First-principles data

Cr3Mo3Si2 (R32) was studied in MACE-MPA-0 (machine-learned potential), where its formation energy referenced to the Pm-3n phases of Cr3Si and Mo3Si equals 55.28 meV per atom.